Calculated properties

crystal  functional  remark  2DEG density [10¹²/cm²]  mean value of the barrier height [eV]  buckling height of the least buckled nitride plane [Å]  depth of the two-dimensional electron gas [Å]  subband energy separation [eV]
TiC on GaN with an interlayer of 11 aluminum nitride planes followed by two gallium nitride planes (strain −1%, indium in plane no. 3 of the channel)  Ours   (LDA)  planes in order from the GaN  16.5  2.39  0.56  5.55  1.06